First-principles data

Ta2NiTe5, sheet | r2SCAN meta-GGA | work function Φ: 4.7 eV
SrSnSe2Te, nanosheet | WC (remark: doubtful) | work function Φ: 5.3 eV
CuCoSeTe, nanosheet, fixed FeCoSeTe cell | DFT (PBE) (remark: doubtful) | work function Φ: 4.6 eV
SnTiS2Se2, sheet | RPBE (remark: doubtful) | work function Φ: 5.4 eV
ZrSnSe3Te, nanosheet | DFT (PBE) (remark: doubtful) | work function Φ: 5.3 eV
FeNiO4 (iron nickel oxide), nanosheet | DFT (PBEsol) | work function Φ: 7.3 eV
SnMoS4 (tin molybdenum sulfide), nanosheet | DFT (PBEsol) | work function Φ: 5.7 eV
Ta3Se4S2, nanosheet, fixed Pt3Se4S2 cell | DFT (PBE) | work function Φ: 5.2 eV
In2Te3 (indium telluride), nanosheet, biaxial in-plane strain ε = +2% | PBE+D2 | work function Φ: 5.4 eV
C, nanosheet | DFT (PBEsol) (remark: doubtful) | work function Φ: 4.3 eV
V3GeSe8, sheet, +1.2% biaxial strain in its plane | DFT (PBE) | work function Φ: 5.3 eV
ZrTe2 (zirconium telluride), nanosheet | DFT (PBEsol) | work function Φ: 4.9 eV
MoTe2, sheet, +1.6% biaxial strain in its plane | WC | work function Φ: 4.7 eV
GaSbTe3, nanosheet | r2SCAN meta-GGA | work function Φ: 5.0 eV
TaSnS4 (tantalum tin sulfide), nanosheet | DFT (PBEsol) | work function Φ: 5.5 eV
CuPbO2 (copper lead oxide), nanosheet | DFT (PBE) (remark: doubtful) | work function Φ: 5.3 eV
MoReS4 (molybdenum rhenium sulfide), nanosheet | r²SCAN+SOC | work function Φ: 4.6 eV
BaSnSe2Te, sheet | r2SCAN meta-GGA (remark: doubtful) | work function Φ: 5.6 eV
ZrTiBi2Br2 (zirconium titanium bismuth bromide), nanosheet | DFT-LDA | work function Φ: 4.7 eV
MoReSe4 (molybdenum rhenium selenide), nanosheet, biaxial in-plane strain ε = -1.5% | DFT (PBEsol) | work function Φ: 4.3 eV
ZrTiSe3Te, sheet | r2SCAN meta-GGA (remark: doubtful) | work function Φ: 5.1 eV
TiMoSe2Te2, nanosheet, fixed WMoSe2Te2 cell | r2SCAN meta-GGA | work function Φ: 4.7 eV
Ga2SSeTe, nanosheet, fixed Sb2SSeTe cell | DFT-LDA (remark: doubtful) | work function Φ: 6.1 eV
Nb5S8 (niobium sulfide), nanosheet, biaxial in-plane strain ε = +0.8% | RPBE | work function Φ: 5.9 eV
WPtS4 (tungsten platinum sulfide), nanosheet | HSE06 hybrid DFT (remark: doubtful: this k-mesh is coarse for a metal) | work function Φ: 4.7 eV
Nb2Se3S, sheet | DFT (PBE) (remark: doubtful) | work function Φ: 5.7 eV
Ta2Te3Se, nanosheet | HSEsol (remark: doubtful: this k-mesh is coarse for a metal) | work function Φ: 4.6 eV
ZrMoP2Cl2, nanosheet | DFT (PBEsol) (remark: doubtful) | work function Φ: 5.2 eV
TaWS4 (tantalum tungsten sulfide), nanosheet, biaxial in-plane strain ε = +1.5% | DFT (PBEsol) | work function Φ: 5.9 eV
NbWS3Se, nanosheet | DFT (PBEsol) (remark: doubtful) | work function Φ: 5.9 eV
ZnIn2O4 (zinc indium oxide), nanosheet | HSE06+D3(BJ) (remark: doubtful: this k-mesh is coarse for a metal) | work function Φ: 6.8 eV
TiSnS3Se, sheet, +2% biaxial strain in its plane | DFT-LDA | work function Φ: 6.2 eV